{"compound": "GeSiAs2O", "space_group": "Cc", "system": "(010) surface, 6.3 Å film", "method": "AM05", "ionization potential [eV]": 4.98}
{"compound": "SnSb (tin antimonide)", "system": "(100) slab, t ≈ 15 Å, outermost Sn atoms replaced with Si", "method": "WC", "work function [eV]": 4.48}
{"compound": "SiC (carborundum)", "space_group": "P-6m2", "system": "ultrathin sheet, 2L", "method": "r²SCAN", "remark": "doubtful", "electron affinity [eV]": 2.55, "expt.": "SiC (4H, P63mc): electron affinity 3.2 eV"}
{"compound": "Ge7Si5Sn2", "space_group": "Cm", "system": "Si-site Al (site 3 of 3), 1 of 10 replaced", "method": "LDA", "remark": "doubtful: it includes the strain energy of another functional's geometry", "substitution energy [eV]": 0.12}
{"compound": "ordered PbTe0.75Se0.25", "space_group": "Pm-3m", "method": "GFN1-xTB (tight binding)", "volume [Å³ per atom]": 29.2}
{"compound": "Al4As3In2P3", "space_group": "P3m1", "method": "r²SCAN", "remark": "doubtful: it includes the strain energy of another functional's geometry", "energy of mixing from InAl2As3 and InAl2P3 in the P3m1 structure [meV/atom]": 15.63}
{"compound": "hafnium zirconium nitride (HfZr2N3)", "space_group": "I4/mmm", "system": "(001) slab, film 13.7 angstroms in thickness", "method": "PBE", "density of states within about 0.2 eV of the Fermi level [states/eV per atom]": 0.338}
{"compound": "wolframite indium orthoniobate", "system": "(001) slab, film 7.7 angstroms in thickness", "method": "PBEsol", "surface energy [J/m²]": 1.32}